{"compound": "rutile SnO2", "space_group": "P42/mnm", "system": "N on O's site, charge +2, spin 1/2, about C1 symmetry, nucleus: Sn with 6 O at 2.01 to 2.20 Å, 2.93 Å from the atom with the most spin", "method": "PBEsol on HSE06 geometries", "remark": "this charge is never the stable one; the isotropic part lacks core polarization", "isotropic ¹¹⁹Sn hyperfine coupling constant A_iso [MHz]": -275, "axial component b of the tin-119 hyperfine tensor (A∥ = A_iso + 2b) [MHz]": -19.9}